{"compound": "Zr4CrC2N3", "space_group": "I4mm", "method": "HSE06", "remark": "not the ground state; doubtful", "formation energy per atom [eV/atom]": -1.24}